A (100)-oriented surface of BaPd₂InGe [P4/nmm] (t_film = 6.7 Å) was studied in HSE06 hybrid DFT, where its work function equals 3.4 eV. A (001)-oriented surface of MnSbTe [P2₁/c] (t_film = 8.9 Å) was studied in BEEF-vdW (remark: doubtful), where its work function equals 4.8 eV. Within HSEsol, the (101) surface of ZrPd5Zn4 [P4/mmm] (11.8 Å film) (remark: doubtful) is found to have a work function of 4.2 eV. A (010)-oriented surface of TaNb₂Mo₃ [Cmmm] (t_film = 6.9 Å) was studied in DFT (PBEsol), where its work function equals 4.7 eV. A (100)-oriented surface of AgCuSb [I4/mmm] (t_film = 8.3 Å) was studied in r2SCAN meta-GGA, where its work function equals 4.4 eV. Within DFT (PBEsol), a (101) slab of TiBi₂ (approximately 9 Å thick) is found to have a work function of 4.0 eV. The (0001) surface of Ti3Mo2 [R-3m] (9.1 Å film) was studied in WC, where its work function equals 3.2 eV. Within r2SCAN meta-GGA, a (010)-oriented surface of Ti₄Mo₃ [Cm] (t_film = 6.3 Å) is found to have a work function of 3.6 eV. Within SCAN+rVV10, a (101)-oriented surface of RuNi₄Al₅ [P4/m] (t_film = 10.7 Å) is found to have a work function of 4.6 eV. Within vdW-DF2, the (100) surface of Cu8P [I4/mmm] (7.6 Å film) (remark: doubtful) is found to have a work function of 4.6 eV. Within HSE06 hybrid DFT, a (100)-oriented surface of In₆GaSn₂ [C2/m] (t_film = 12.4 Å) is found to have a work function of 4.1 eV. The (100) surface of FeCo5Zn2 [I4/mmm] (9.8 Å film) was studied in MS1, where its work function equals 4.8 eV. Within DFT (PBEsol), a (110)-oriented surface of Y₅GaAl₄ [P4/mmm] (t_film = 7.5 Å) is found to have a work function of 3.7 eV. A (112̄0)-oriented surface of Hf₃O [P6₃22] (t_film = 11.0 Å) was studied in HSE06 hybrid DFT, where its work function equals 3.4 eV. Within DFT (PBEsol), a (010)-oriented surface of La₃In₂Ga₂ [C2/m] (t_film = 8.3 Å) is found to have a work function of 3.2 eV. Within MS1, a (110)-oriented surface of WMo₃ [Fm3̄m] (t_film = 4.4 Å) is found to have a work function of 4.3 eV. Within optPBE-vdW, a (001)-oriented surface of TaW₂Mo₈ [C2/m] (t_film = 17.8 Å) is found to have a work function of 4.2 eV. Within HSE06 hybrid DFT, a (112̄0)-oriented surface of Sc₂O [P3̄m1] (t_film = 4.8 Å) is found to have a work function of 3.1 eV. A (001)-oriented surface of NbGe [P2₁3] (t_film = 15.3 Å) was studied in OFR2, where its work function equals 4.1 eV. Within MS-PBEl, a (110)-oriented surface of LaRhP [I4₁md] (t_film = 5.8 Å) is found to have a work function of 3.1 eV. Within r2SCAN meta-GGA, the (110) surface of AgCu5 [Amm2] (5.5 Å film) is found to have a work function of 4.5 eV. A (100)-oriented surface of CeIr₂Sn₂ [P4/nmm] (t_film = 4.4 Å) was studied in r2SCAN meta-GGA, where its work function equals 3.8 eV. Within HSE06 hybrid DFT, the (10-10) surface of GdPdSb [P63mc] (15.8 Å film) is found to have a work function of 4.3 eV. Within mBEEF, the (110) surface of Pd2AgSb [Fm-3m] (6.8 Å film) is found to have a work function of 4.8 eV.